DFT results

Crystal; Symmetry; System; Functional; Remark; Defect formation enthalpy ΔHf [eV]
CaZn2P2; P-3m1, no. 164; V_Zn[0] center, vs. pure elements, 30 atoms/cell; revPBE+D3; doubtful: it includes the strain energy of another functional's geometry; 2.55
InGa2PAs2; Imm2, no. 44; As_P[0] center, vs. pure elements, 30 atoms/cell; DFT-LDA; doubtful: it includes the strain energy of another functional's geometry; 0.04
GeSi5N8; I-4, no. 82; V_Si[0] center (site 1 of 2), vs. pure elements, 28 atoms/cell; PBE+D3; doubtful: it includes the strain energy of another functional's geometry; 9.99
TaNbAl6; C2/m, no. 12; V_Al[0] center (next to 8 Al, 2 Nb and 2 Ta), vs. pure elements, 24 atoms/cell; DFT (PBE); doubtful: it includes the strain energy of another functional's geometry; 2.13
rock-salt hafnium(III) nitride; -; N_i[0] center, nitrogen-rich, 32 atoms/cell; PW91; doubtful: it includes the strain energy of another functional's geometry; 2.77
MoSiC2; P6_3mc, no. 186; V_C[0] center (next to 3 Mo and 1 Si), vs. pure elements, 32 atoms/cell; DFT-LDA; doubtful: it includes the strain energy of another functional's geometry; 0.13
Cd2HgS3; I-4m2, no. 119; S_Hg[0] center, referenced to the elemental phases, 30 atoms per supercell, biaxial ε∥ = +1% in (001); PET-OMat-S (machine-learned potential); -; 2.18
CdZn3O4; Cm, no. 8; V_Cd[0] center (site 2 of 2), vs. pure elements, 32 atoms/cell; MACE-MPA-0 (machine-learned potential); -; 3.73
Hg6S3Se2Te; P3m1, no. 156; V_S[0] center (site 3 of 3), vs. pure elements, 36 atoms/cell; PBE+D4; doubtful: it includes the strain energy of another functional's geometry; 1.60
Zr2Ir; I4/mcm; neutral Zr-on-Ir antisite, 24-atom cell, Zr-rich; DFT (PBEsol); -; 1.09
InSbNi2O6; R3; neutral Sb vacancy, 40-atom cell, from the pure elements; TPSS; "not the ground state; doubtful: it includes the strain energy of another functional's geometry"; 7.45
AgInI4; P2/m, no. 10; V_I[0] center (next to 1 Ag and 2 In), vs. pure elements, 24 atoms/cell; PBE+D3(BJ); -; 2.14
In3AlO6; R3, no. 146; V_In[0] center (site 1 of 3), vs. pure elements, 40 atoms/cell; DFT (PBE); -; 7.70
YSi2TaO8; I-4m2; neutral Si vacancy (site 2 of 2), 36-atom cell, from the pure elements; DFT (PBE); -; 13.51
NbWS2Se2; P-6m2, no. 187; W_Nb[0] center, vs. pure elements, 24 atoms/cell; PET-OMat-S (machine-learned potential); doubtful: it includes the strain energy of another functional's geometry; 0.47
La2Al3Si; P-6m2, no. 187; V_Si[0] center, vs. pure elements, 24 atoms/cell; DFT (PBEsol); -; 2.38
ZrTa5C6; P-3m1; neutral Ta vacancy (site 1 of 3), 36-atom cell, from the pure elements; DFT (PBE); doubtful; 5.39
HfZr2Se6; P-3m1; neutral Hf vacancy, 36-atom cell, from the pure elements; DFT (PBE); doubtful: it includes the strain energy of another functional's geometry; 6.75
PbSnSSe; R3m, no. 160; V_Se[0] center, vs. pure elements, 28 atoms/cell; DFT (PBEsol); -; 2.17
ZrTi3O8; Cmmm, no. 65; V_Ti[0] center (site 2 of 2), vs. pure elements, 24 atoms/cell; DFT (PBEsol); -; 15.22
HfSnSe4; P-3m1, no. 164; H_i[0] center, vs. pure elements, 24 atoms/cell; PBE+D3(BJ); -; 0.62
Si2GeSn; P-4m2, no. 115; Ge_Sn[0] center, vs. pure elements, 32 atoms/cell; DFT-LDA; -; -0.27
PbSn3O8; Cmmm, no. 65; V_O[0] center (site 1 of 3), vs. pure elements, 24 atoms/cell; DFT (PBEsol); -; 2.76
CaZn2AsSb; P3m1, no. 156; V_Sb[0] center, vs. pure elements, 30 atoms/cell; DFT (PBEsol); -; 1.97